DFT results

With DFT (PBEsol), we obtain for Pt$_3$Cu$_2$ in R$\bar{3}$m (at 8 GPa) (remark: without LO-TO splitting) a maximum zone-center phonon frequency (no LO-TO splitting) of 266 cm⁻¹.
Calculations on HgPbSe in P3m1 with DFT (r2SCAN) (remark: without LO-TO splitting) yield a maximum zone-center phonon frequency (no LO-TO splitting) of 132 cm⁻¹.
With PET-OMat-S (machine-learned potential), we obtain for ordered CdS$_{0.25}$Te$_{0.75}$ in C2/m (remark: without LO-TO splitting) a maximum zone-center phonon frequency (no LO-TO splitting) of 164 cm⁻¹.
With GFN1-xTB (tight binding), we obtain for SnPt4S3Se7 in P3m1 (remark: without LO-TO splitting) a maximum zone-center phonon frequency (no LO-TO splitting) of 278 cm⁻¹.
Calculations on ordered AgZnAl$_{0.5}$Ga$_{0.5}$Se$_3$ in P1 with hybrid DFT (HSE06) (remark: without LO-TO splitting) yield a maximum zone-center phonon frequency (no LO-TO splitting) of 382 cm⁻¹.
Calculations on LaRu in P6$_3$/mmc with MACE-MPA-0 (machine-learned potential) (remark: without LO-TO splitting) yield a maximum zone-center phonon frequency (no LO-TO splitting) of 220 cm⁻¹.
Calculations on In$_6$GaNAs$_6$ in R3m with PET-OMAD-S (machine-learned potential) (remark: without LO-TO splitting) yield a maximum zone-center phonon frequency (no LO-TO splitting) of 512 cm⁻¹.
With hybrid DFT (HSE06), we obtain for orthorhombic Cs₂PtCl₂Br₂ in Pmm2 (-3% biaxial strain parallel to (001)) (remark: without LO-TO splitting) a maximum zone-center phonon frequency (no LO-TO splitting) of 309 cm⁻¹.
Calculations on VSe$_2$ in Pbca with MACE-MPA-0 (machine-learned potential) (remark: without LO-TO splitting) yield a maximum zone-center phonon frequency (no LO-TO splitting) of 204 cm⁻¹.
With DFT (PBEsol), we obtain for Na2KPdCl5F in Cm (remark: without LO-TO splitting) a maximum zone-center phonon frequency (no LO-TO splitting) of 436 cm⁻¹.
With DFT (PBEsol), we obtain for CoSn$_2$ in I4/mcm (uniaxial [110] strain of +1.5%) (remark: without LO-TO splitting) a maximum zone-center phonon frequency (no LO-TO splitting) of 229 cm⁻¹.
With DFT (PBEsol), we obtain for Cs3RbAu4 in Pm-3m (remark: without LO-TO splitting) a maximum zone-center phonon frequency (no LO-TO splitting) of 64 cm⁻¹.
With hybrid DFT (HSE06), we obtain for InAl$_2$AsSb$_2$ in P3m1 (lattice parameters set to InGa$_2$AsSb$_2$ values) (remark: without LO-TO splitting) a maximum zone-center phonon frequency (no LO-TO splitting) of 335 cm⁻¹.
With DFT (PBEsol), we obtain for LuYO3 in P21/m (on the lattice of LaYO3) (remark: without LO-TO splitting) a maximum zone-center phonon frequency (no LO-TO splitting) of 545 cm⁻¹.
Calculations on TaNbCo in Fmmm with DFT (PBEsol) (remark: without LO-TO splitting) yield a maximum zone-center phonon frequency (no LO-TO splitting) of 327 cm⁻¹.
With HISS, we obtain for TaNb$_5$S$_6$ in P$\bar{3}$1m (remark: without LO-TO splitting) a maximum zone-center phonon frequency (no LO-TO splitting) of 397 cm⁻¹.
With DFT (PBEsol), we obtain for CaY$_2$SnO$_6$ in R3 (remark: without LO-TO splitting) a maximum zone-center phonon frequency (no LO-TO splitting) of 584 cm⁻¹.
With PET-MAD-S 1.6 (machine-learned potential), we obtain for ordered FrNaTe$_{0.75}$Se$_{0.25}$ in I4mm (remark: without LO-TO splitting) a maximum zone-center phonon frequency (no LO-TO splitting) of 186 cm⁻¹.
With DFT (r2SCAN), we obtain for MgHg$_5$Se$_4$Te$_2$ in P3m1 (-2% biaxial strain parallel to (0001)) (remark: without LO-TO splitting) a maximum zone-center phonon frequency (no LO-TO splitting) of 259 cm⁻¹.
With WC, we obtain for KBaBi in F-43m (remark: without LO-TO splitting) a maximum zone-center phonon frequency (no LO-TO splitting) of 109 cm⁻¹.
Calculations on Mg$_4$PtCu in I422 with BLYP (remark: without LO-TO splitting) yield a maximum zone-center phonon frequency (no LO-TO splitting) of 277 cm⁻¹.
Calculations on NaTaOCl$_4$ in C2 (under biaxial strain of -2.4% in the (100) plane, other dimensions fixed) with rVV10 (remark: without LO-TO splitting) yield a maximum zone-center phonon frequency (no LO-TO splitting) of 599 cm⁻¹.
Calculations on ordered Mg$_{0.25}$Hg$_{0.5}$Zn$_{0.25}$Te in P3m1 (shear strain of +3.38% between the [11$\bar{2}$0] and [0001] directions) with DFT (PBEsol) (remark: without LO-TO splitting) yield a maximum zone-center phonon frequency (no LO-TO splitting) of 260 cm⁻¹.
Calculations on In$_2$GaB$_6$ in R$\bar{3}$m with PET-OMat-S (machine-learned potential) (remark: without LO-TO splitting) yield a maximum zone-center phonon frequency (no LO-TO splitting) of 744 cm⁻¹.